At the DFT (r2SCAN) level, substitutional iron on the chromium site in MoCr4Pt (space group #216) (1 in 16) shows a DOS within ~0.4 eV of EF of 0.879 states/eV per atom.

At the hybrid DFT (HSE06) level, LaScHfPt2 (space group F222) shows a DOS within ~0.4 eV of EF of 0.728 states/eV per atom, a Voigt–Reuss–Hill shear modulus of 27.94 GPa, a Young's modulus (Voigt–Reuss–Hill average) of 77.42 GPa, a ν (Hill average) of 0.386, a longitudinal sound speed in the polycrystalline material of 3.711 km s⁻¹ and an aggregate shear-wave velocity VS of 1.601 km s⁻¹.

At the DFT (r2SCAN) level, a neutral vacancy on the cobalt sublattice (next to 8 Co and 4 Ni) in MnCo5Ni2 (space group #123) (32-atom cell) shows a DOS within ~0.4 eV of EF of 0.812 states/eV per atom, a degree of spin polarisation around EF of -63.61 %, a net magnetic moment of the simulation cell (spin only) of 54.98 μ_B and a maximum spin magnetic moment on a single atom of 3.602 μ_B.

According to r2SCAN+SOC, substitutional germanium on the aluminum site in Pd3Al (space group #140) (1 in 8) has a DOS within ~0.4 eV of EF of 0.499 states/eV per atom.

At the DFT (r2SCAN) level, Pt substituting for Pd in Pd2AuCu3 (space group P4/mmm) (1 in 8) shows a DOS within ~0.4 eV of EF of 0.325 states/eV per atom.

According to DFT (PBEsol), substitutional calcium on the yttrium site (8-fold site) in LaY3Ag2 (space group #123) (1 in 12) has a DOS within ~0.4 eV of EF of 1.042 states/eV per atom.

According to DFT (r2SCAN), substitutional copper on the rhodium site in Ca2RhPdSn4 (space group #38) (1 in 4) has a DOS within ~0.4 eV of EF of 0.347 states/eV per atom.

According to r2SCAN-L, Ga substituting for Si in Co3Si (space group P63/mmc) (1 in 6) has a DOS within ~0.4 eV of EF of 1.196 states/eV per atom, a degree of spin polarisation around EF of -63.02 %, a net magnetic moment of the simulation cell (spin only) of 20.8 μ_B and a maximum spin magnetic moment on a single atom of 1.244 μ_B.

According to r2SCAN+SOC, substitutional silicon on the gallium site in NbPt9Ga2 (space group #123) (1 in 4) has a DOS within ~0.4 eV of EF of 0.369 states/eV per atom.

According to DFT (PBEsol), a neutral vacancy on the germanium sublattice in TaWGe2Si2 (space group #123) (24-atom cell) has a DOS within ~0.4 eV of EF of 0.403 states/eV per atom.

At the DFT (PBEsol) level, Co substituting for Ni in CuNiO2 (space group P63/mmc) (1 in 8) shows a DOS within ~0.4 eV of EF of 0.466 states/eV per atom, a degree of spin polarisation around EF of 65.49 %, a net magnetic moment of the simulation cell (spin only) of 6.741 μ_B and a maximum spin magnetic moment on a single atom of 0.848 μ_B.

At the AM05 level, a neutral Nb vacancy in ZrTa2NbN4 (space group P-6m2) (32-atom cell) shows a DOS within ~0.4 eV of EF of 0.340 states/eV per atom.